Computed values

H-covered GaN(000-1) surface, neutral Sn atom on Ga's site, 0.75 ML H coverage, 1.05 nm² surface cell; RPBE//r2SCAN+rVV10 (remark: r2SCAN+rVV10 missed its lab check; the polar slab has an unscreened field); segregation energy from the sixth atomic layer to the second atomic layer (negative if favourable) 0.00 eV; segregation energy from the sixth atomic layer to the fourth atomic layer (negative if favourable) -0.10 eV
bare (111)B face of GaAs reconstructed with 2×2 periodicity, neutral Mg atom on Ga's site, periodic surface cell, 1.66 nm²; RPBE//r2SCAN+rVV10 (remark: r2SCAN+rVV10 missed its lab check; may include the trapping of the dopant's carrier); segregation energy from the sixth atomic layer to the second atomic layer (negative if favourable) 0.23 eV; segregation energy from the sixth atomic layer to the fourth atomic layer (negative if favourable) -0.09 eV
bare (111)B face of GaAs reconstructed with 2×2 periodicity, neutral Sn atom on Ga's site, periodic surface cell, 1.66 nm²; HSE06-D3(BJ)//r2SCAN+rVV10 (remark: r2SCAN+rVV10 missed its lab check); segregation energy from the sixth atomic layer to the second atomic layer (negative if favourable) -0.53 eV; segregation energy from the sixth atomic layer to the fourth atomic layer (negative if favourable) -0.09 eV